Simulation summary

crystal & symmetry & system & lab value & functional & remark & result \\
\hline
trigonal Nb$_{2}$CoCuSn$_{2}$(11$\bar{2}$0) slab & P3m1, No. 156 & slab thickness = 6.5 Å & - & PET-OMat-S (machine-learned potential) & - & γ$_{surf}$ 1.40 J m⁻² \\
hexagonal TiMn$_{2}$ & P6$_{3}$/mmc, No. 194 & Hf$_{\mathrm{Ti}}$ defect, 8.33% Hf doping & - & PBEsol & - & unit cell dimension a 4.686 Å; c-axis lattice parameter 7.744 Å; average nearest-neighbor distance at the 16-coordinate dopant site 2.815 Å; relative change in mean atomic volume 0.894 % \\
K4HgP2 & R-3m & - & - & PET-MAD-S 1.6 (machine-learned potential) & - & highest Γ-point phonon frequency of the simulation cell 324.6 cm-1 \\
monoclinic Pb$_{2}$SSe(010) slab & C2/m, No. 12 & slab thickness = 8.4 Å & - & PET-OMAD-S (machine-learned potential) & - & γ$_{surf}$ 0.34 J m⁻² \\
rhombohedral FePt$_{2}$Ni$_{4}$ & R$\bar{3}$m, No. 166 & - & - & PBE & - & average DOS within approximately ±0.2 eV of the Fermi level 1.362 states/eV per atom; degree of spin polarisation around E$_{F}$ -71.54 %; largest atomic spin magnetic moment 2.906 μ_B \\
tetragonal Li$_{2}$Mg$_{3}$As$_{2}$Se & P4/mmm, No. 123 & neutral V$_{\mathrm{Mg}}$ defect (6-fold site), 32-atom cell, μ$_{i}$ = μ$_{i}$(pure element) & - & PET-MAD-S 1.6 (machine-learned potential) & - & E$_{form}$ 2.42 eV \\
GeTiO4 & Cmmm & (100) surface, 16.2 Å film & - & PET-OMAD-S (machine-learned potential) & - & γ$_{surf}$ 0.70 J m⁻² \\
tetragonal Sc$_{2}$Ni$_{2}$Sn(100) slab & P4/mbm, No. 127 & slab thickness = 7.1 Å & - & PBE & - & E$_{vac}$ − E$_{F}$ 3.45 eV \\
tetragonal WMoO$_{6}$ & P4cc, No. 103 & N$_{\mathrm{O}}$ defect (next to 1 W), substitution level 1/24 & - & PBEsol & - & substitution energy E$_{sub}$ 4.78 eV \\
1T-HfSe2 & P-3m1 & Zr substituting for Hf, 1 in 9 & - & PBE+D3(BJ) & - & unit cell dimension a 3.720 Å; c-axis lattice parameter 6.079 Å; average nearest-neighbor distance at the 6-coordinate dopant site 2.683 Å; relative change in mean atomic volume -0.035 % \\
MnFe2 & P-3m1 & (0001) surface, 9.5 Å film & - & PBE & doubtful & average DOS within approximately ±0.2 eV of the Fermi level 1.129 states/eV per atom; degree of spin polarisation around E$_{F}$ -13.02 %; largest atomic spin magnetic moment 2.813 μ_B \\
tetragonal InBi & P4/nmm, No. 129 & - & a = 4.963, c = 4.846 Å (87 K) & PBE & - & unit cell dimension a 4.961 Å; c-axis lattice parameter 5.086 Å; theoretical density 8.590 g cm⁻³; ⟨d$_{NN}$⟩ 3.158 Å; shortest interatomic contact 3.158 Å \\
rhombohedral AlCu & R$\bar{3}$m, No. 166 & neutral Cu$_{\mathrm{Al}}$ defect, Al-rich case, periodic cell with 32 atoms & - & PBE & - & E$_{form}$ 0.32 eV \\
Nb2CN & R-3m & (10-10) surface, 3.6 Å film & - & PBE & - & E$_{vac}$ − E$_{F}$ 3.50 eV \\
orthorhombic AuCuSn$_{2}$ & Pnnm, No. 58 & - & - & PET-MAD-S 1.6 (machine-learned potential) & - & volume 20.9 Å^3/atom \\
HfZrO4 & P21/m & (010) surface, 3.6 Å film & - & PBEsol & - & ionization energy 6.12 eV \\
tetragonal WGe$_{2}$(110) slab & I4/mmm, No. 139 & slab thickness = 7.0 Å & - & PBEsol & - & ⟨d$_{NN}$⟩ 2.576 Å; slab thickness between the outermost nuclei 4.929 Å; shortest interatomic contact 2.538 Å \\
Nb2C & - & (10-10) film, about 8 Å thick, with Mo for the outermost Nb & - & PBE & - & average DOS within approximately ±0.2 eV of the Fermi level 0.829 states/eV per atom \\
rock-salt AgCl & Fm-3m & Hg substituting for Ag, 12.5% Hg & - & LDA (VWN) & - & theoretical E$_{gap}$ (HOMO-LUMO) 0.000 eV \\
monoclinic TiMoS$_{4}$ & Cm, No. 8 & - & - & r2SCAN+rVV10 & - & average DOS within approximately ±0.2 eV of the Fermi level 0.520 states/eV per atom \\
cubic AlN(110) slab & F$\bar{4}$3m, No. 216 & slab thickness = 12.4 Å & AlN (P63mc): electron affinity 1.9 eV & PBE0@PBE & - & E$_{vac}$ − E$_{CBM}$ 2.22 eV \\
Pb$_{3}$GeI$_{8}$ & - & freestanding sheet & - & PBE & - & ionization energy 6.27 eV \\
BaZnOS & Cmcm & (100) surface, 9.8 Å film & - & optB88-vdW & - & ionization energy 4.30 eV \\
MoReS2Te2 & Imm2 & - & - & PBE & - & unit cell dimension a 7.076 Å; unit cell dimension b 7.375 Å; c-axis lattice parameter 10.30 Å \\
cubic BAs(110) slab & F$\bar{4}$3m, No. 216 & slab thickness = 13.5 Å & - & PBEsol & - & γ$_{surf}$ 1.70 J m⁻² \\
orthorhombic InS(001) slab & - & slab thickness = 7.9 Å & - & PBE & doubtful: it includes the strain energy of another functional's geometry & γ$_{surf}$ 0.13 J m⁻² \\
TiNiSn & I-4m2 & Cu substituting for Ni, under +0.75% of biaxial strain in the (001) plane, 1 in 8 & - & MACE-MPA-0+D3(BJ) (machine-learned potential) & - & substitution energy E$_{sub}$ 0.91 eV \\
orthorhombic AgCuS(100) slab & Cmcm, No. 63 & slab thickness = 3.9 Å & - & PBEsol & - & E$_{vac}$ − E$_{CBM}$ 3.02 eV \\
Ta2Nb2CN3 & P3m1 & - & - & RPBE & - & average DOS within approximately ±0.4 eV of the Fermi level 0.327 states/eV per atom \\
wurtzite SiGe & P63mc & (10-10) surface, 6.8 Å film, hydrogen-capped & - & PBEsol & - & ionization energy 4.53 eV \\
PbSnS2 & - & sheet & - & r²SCAN & doubtful & ionization energy 4.11 eV \\
orthorhombic CsYHgSe$_{3}$(110) slab & Cmcm, No. 63 & slab thickness = 12.2 Å & - & rev-vdW-DF2 & - & ionization energy 5.21 eV \\